Computed values

1. gaseous Mo(vtms)(CO)4, name: tetracarbonyl(vinyltrimethylsilane)molybdenum: ωB97M-V//ωB97X-D3(BJ) (remark: not checked against measurements) vertical detachment energy (VDE) of the anion 2.05 eV
2. gaseous TaCl2(OH), name: dichloro(hydroxo)tantalum: r²SCAN-D4//ωB97X-D3(BJ) (remark: not checked against measurements) VDE of the anion after isomerisation 1.24 eV
3. gaseous Si(OMe)3(Me-amd), name: (N,N'-dimethylacetamidinato)trimethoxysilane: r²SCAN-D4//ωB97X-D3(BJ) (remark: not checked against measurements; the ion is at best metastable) vertical detachment energy (VDE) of the anion 1.02 eV
4. gaseous TiCl3(NCO), name: trichloro(isocyanato)titanium: ωB97M-V//ωB97X-D3(BJ) (remark: not checked against measurements; unsure, as CCSD(T) disagrees) vertical detachment energy (VDE) of the anion 3.65 eV
5. gaseous NbI5, name: niobium pentaiodide: CCSD(T)//ωB97X-D3(BJ) (remark: not checked against measurements; this method's vertical and adiabatic electronic energies are in an impossible order, so at least one is poor; probably a little low, as the bonds to iodine come out too short) vertical detachment energy (VDE) of the anion 3.35 eV
6. gaseous TeMe(NHtBu), name: (tert-butylamido)(methyl)tellurium: ωB97M-V//ωB97X-D3(BJ) (remark: not checked against measurements; spin-contaminated) vertical detachment energy (VDE) of the anion 1.37 eV
7. gaseous MnCp(CO)2(PH3), name: dicarbonyl(cyclopentadienyl)(phosphine)manganese: B2GP-PLYP-D3(BJ)//ωB97X-D3(BJ) (remark: not checked against measurements; another form is lower in this method; spin-contaminated; an electronic state is unsure) anion VDE (anion is a weakly bound complex of fragments) 1.77 eV
8. gaseous GaMe2(iPr-amd), name: (N,N'-diisopropylacetamidinato)dimethylgallium: r²SCAN-D4//ωB97X-D3(BJ) (remark: not checked against measurements; the ion is at best metastable) vertical detachment energy (VDE) of the anion 0.39 eV
9. gaseous CoCp(CO)(NCMe), name: (acetonitrile)(carbonyl)(cyclopentadienyl)cobalt: ωB97M-V//ωB97X-D3(BJ) (remark: not checked against measurements; spin-contaminated) anion VDE (anion is a weakly bound complex of fragments) 1.77 eV
10. gaseous CoCp(CO)(py), name: carbonyl(cyclopentadienyl)(pyridine)cobalt: r²SCAN-D4//ωB97X-D3(BJ) (remark: not checked against measurements) vertical detachment energy (VDE) of the anion 1.11 eV